SnHgAu₂TeSe₃ (Cm) | GGA-PBEsol | volume 28.0 Å³/atom
HfRbCsBr₄I₂ (Cm) | PET-MAD-S 1.6 (machine-learned potential) | volume 38.3 Å³/atom
CdBeGeS₃O (P1), (010) plane strained biaxially by +2% | r²SCAN | volume 19.2 Å³/atom
PtFrF₆ (R3̄m), (0001) plane strained biaxially by +2% | r²SCAN-L | volume 18.7 Å³/atom
Al₃GaPAs₃ (Cm) | vdW-DF2 | volume 24.6 Å³/atom
PbCaF₆ (R3̄) | r²SCAN | volume 12.5 Å³/atom
Hf₃SSe₄Te (P3m1), -1% uniaxial strain parallel to [112̄0] | HSE06+D3(BJ) | volume 23.8 Å³/atom
IrBiP (P21/c) | GGA-PBEsol | volume 19.6 Å³/atom